InGaZnO4 in a low-density amorphous state at 5.24 g/cm³, O atom (bonded to 1 Ga and 2 Zn; 3.15 Å from the defect) at an O vacancy with one H 2.8 Å away (charge -1; as H on metal; the missing O was bonded to 2 Ga and 2 Zn; the metals nearest to the vacant site are Ga at 1.5 Å, Ga at 1.6 Å, Zn at 2.5 Å, Zn at 2.8 Å and Ga at 3.6 Å) by HSE06 on r2SCAN geometries (remark: such values missed their lab check; a learned potential made the glass; metals trap two of the electrons, and in HSE06 such forms are almost never as stable as charge +1) -> oxygen-17 quadrupolar coupling C_Q -4.10 MHz
solid Ba(C17H29)2(thf) (C17H29 has SMILES CC(C)(C)c1cc(C(C)(C)C)[c-](C(C)(C)C)c1), molecular solid, P21/c, 4 f.u. per primitive cell by rev-vdW-DF2 (remark: this method missed its lab check on differences between like compounds; this functional's sublimation energies depend on the pseudopotentials) -> electronic energy change on sublimation (no vibrational terms) 178.8 kJ mol⁻¹, ΔH_sub(298 K) estimated as ΔE_static − 2RT 173.8 kJ mol⁻¹, rigid-molecule static sublimation energy (in-crystal molecular geometry) 189.3 kJ mol⁻¹, energy change upon gas-phase geometry optimization of a molecule extracted from the crystal -10.5 kJ mol⁻¹